formula  system  method  remark  result
2-cation-layer free-standing (001) slab of α-PbO2-structured SnO2 (Pbcn)  orientation given in the axes of a 4.7 × 5.7 × 5.2 Å cell, both faces clean  r2SCAN+rVV10  not checked against measurements; the film left that phase as it relaxed, and what it became depends on the search  avg. bond length of surface O (CN = 2) 1.97 Å; average q_Bader of surface O bound to 2 cations -1.19 e; avg. bond length of surface O (CN = 3) 2.11 Å; average q_Bader of surface O bound to 3 cations -1.28 e
unsupported 8-cation-layer (011) slab cleaved from ferroelectric o-ZrO2 (Pca21)  bare slab, polar direction along c  r2SCAN+rVV10  not checked against measurements; it may have no barrier to the lower form; only metastable  avg. O bond length (O CN = 2, negative polar face) 2.01 Å; mean net atomic charge from Bader analysis for oxygen bonded to 2 cations on the face at the negative end of the polarisation -1.25 e; avg. O bond length (O CN = 3, negative polar face) 2.12 Å; mean net atomic charge from Bader analysis for oxygen bonded to 3 cations on the face at the negative end of the polarisation -1.31 e